Compound; Space group; Case; Functional; Bader charge of one Zn atom 3.5 Å from the defect center [e]; q_Bader(Zn) averaged over 3 atoms 4.1 Å from the defect center [e]; q_Bader(Zn) averaged over 2 atoms 4.4 Å from the defect center [e]; Bader charge of one O atom 5.0 Å from the defect center [e]
wurtzite ZnO; P6₃mc, #186; complex of a tin-for-zinc substitution and a lithium-for-zinc substitution (Sn_Zn–Li_Zn), charge +1; r2SCAN; 1.27; 1.26; 1.27; -1.27